LaPdCuCd (R3m, No. 160) by vdW-DF3-opt2 => average DOS within approximately ±0.2 eV of the Fermi level 0.567 states/eV per atom, average Fermi velocity 5.074 10⁵ m/s
La₂NiVO₆ (R3̄, No. 148), P = 4.5 GPa by PBEsol+SOC => average DOS within approximately ±0.2 eV of the Fermi level 0.502 states/eV per atom, maximum local spin moment 1.374 Bohr magnetons, largest magnitude of the atomic orbital moment μL 0.120 Bohr magnetons
Ru₂Co₃Ga (Cmmm, No. 65) by DFT-PBEsol => average DOS within approximately ±0.2 eV of the Fermi level 0.982 states/eV per atom, electron spin polarization in an energy window around EF 0.34 %, maximum local spin moment 0.913 Bohr magnetons
WTa₂S₄Se₂ (P6̄m2, No. 187) by DFT (LDA) => average DOS within approximately ±0.2 eV of the Fermi level 0.594 states/eV per atom
NbSn₂S₅Se (P3m1, No. 156), ε_[112̄0] = -0.75%, uniaxial by rev-vdW-DF2 => average DOS within approximately ±0.2 eV of the Fermi level 0.275 states/eV per atom, elastic strain energy 0.495 meV/atom, tension-positive uniaxial stress -0.924 GPa
SrPd₂AsP₃ (Imm2, No. 44), (010) biaxial strain, ε = +0.8% by DFT (LDA) => average DOS within approximately ±0.2 eV of the Fermi level 0.212 states/eV per atom, elastic strain energy 1.453 meV/atom, average in-plane stress (tensile positive) 1.385 GPa
FeCo2Rh (I-4m2) by HISS => average DOS within approximately ±0.2 eV of the Fermi level 0.283 states/eV per atom, electron spin polarization in an energy window around EF -25.59 %, maximum local spin moment 3.421 Bohr magnetons
Ir₄HgIn₃ (P4/mmm, No. 123) by DFT-PBEsol => average DOS within approximately ±0.2 eV of the Fermi level 0.275 states/eV per atom
Cr3Ge (Fm-3m), -1% biaxial strain in the (111) plane by DFT-PBEsol => average DOS within approximately ±0.2 eV of the Fermi level 0.881 states/eV per atom, average Fermi velocity 2.354 10⁵ m/s, electron spin polarization in an energy window around EF -24.41 %, maximum local spin moment 1.213 Bohr magnetons, MAE (positive for easy axis) 0.000 meV/atom, magnetocrystalline anisotropy energy density (positive for an easy axis) -0.003 MJ/m³
LaAuO₃ (Pm3̄m, No. 221) by WC => average DOS within approximately ±0.2 eV of the Fermi level 0.156 states/eV per atom
IrSe2 (P42/mnm) by DFT (LDA) => average DOS within approximately ±0.2 eV of the Fermi level 1.092 states/eV per atom
KMnAs (P4/nmm, No. 129), P = 4.5 GPa by DFT (LDA) => average DOS within approximately ±0.2 eV of the Fermi level 0.537 states/eV per atom, electron spin polarization in an energy window around EF 21.42 %, maximum local spin moment 1.478 Bohr magnetons